{"formula": "P4SO6", "sg": "P21/c", "case": "at 2 GPa", "xc": "HSE06+D3(BJ)", "remark": "without LO-TO splitting", "highest phonon wavenumber at q = 0 (without LO–TO splitting) [cm⁻¹]": 1018}
{"formula": "CuCaSr4", "sg": "P4/mmm", "xc": "DFT-HSE06", "remark": "without LO-TO splitting", "highest phonon wavenumber at q = 0 (without LO–TO splitting) [cm⁻¹]": 127}
{"formula": "Al5RhTi2", "sg": "C2/m", "xc": "DFT-PBEsol", "remark": "without LO-TO splitting", "highest phonon wavenumber at q = 0 (without LO–TO splitting) [cm⁻¹]": 397}
{"formula": "BiAu2Sr2", "sg": "P4/mbm", "xc": "MACE-MPA-0 (machine-learned potential)", "remark": "without LO-TO splitting", "highest phonon wavenumber at q = 0 (without LO–TO splitting) [cm⁻¹]": 117}